Calculated properties

monoclinic Pb5 Se8 Sn1 (No. 12)
functional: MACE-MPA-0 (machine-learned potential)
remark: doubtful: it includes the strain energy of another functional's geometry
energy of mixing from Sn3Se4 and Pb3Se4 in the R-3m structure: 10.49 meV/atom